crystal, symmetry, functional, remark, bulk over shear modulus, longitudinal sound speed [km/s], transverse sound speed [km/s], mean sound speed [km/s], Debye temperature [K], minimum lattice thermal conductivity [W/(m K)]
Y5AuZn4, P4/mmm, r2SCAN meta-GGA, "metallic, and in good metals electrons carry most of the heat", 1.83, 4.28, 2.40, 2.68, 281, 0.63
ZrTi4Mn, C2/m, r2SCAN meta-GGA, "metallic, and in good metals electrons carry most of the heat", 2.00, 6.13, 3.36, 3.74, 435, 1.1
KCuHfF7, Cmcm, r2SCAN meta-GGA, -, 2.45, 4.24, 2.18, 2.44, 308, 0.86
Pr3WO6Cl3, P6_3/m, r2SCAN meta-GGA, -, 1.85, 5.27, 2.95, 3.29, 390, 0.99